DFT results

PBEsol on r2SCAN geometries gives an extra Ru atom in amorphous Al3O3N (charge +1, Fermi level at mid-gap, mean over cells' lowest sites) (remark: not checked against measurements; a learned potential made the glass) a solution energy (against bulk Ru) of 3.90 eV and a solution energy (against a free Ru atom) of -3.87 eV.
r2SCAN-D4//ωB97X-D3(BJ) gives an intermediate formed when TaF5 undergoes gas-phase ligand exchange with AlH3 to yield TaHF4 and AlH2F (singlet, both breaking and forming bonds present) (remark: not checked against measurements) an enthalpy at 298 K relative to the separated reactants of -131.1 kJ/mol.